Calculated properties

Al3Ga2N4P in Imm2 by evGW0@r2SCAN => calculated E_gap 1.29 eV